First-principles data

LaYAl2 [P4/mmm], Pb substituting for Al, on 1 of 16 sublattice sites by r²SCAN → length of lattice vector a 3.727 Å, lattice constant c 7.444 Å, ⟨dNN⟩ (dopant site, 13-fold coordination) 3.437 Å, ΔV_atom/V_atom 1.491 %
K2NaBP2 [C2/m], neutral Na vacancy, 36-atom cell by HSE (remark: doubtful: the k-mesh, or the interpolation on it, may be too coarse) → calculated largest energy gap near the Fermi level 2.248 eV, cell spin magnetic moment 1 μ_B, largest on-site spin moment 0.067 μ_B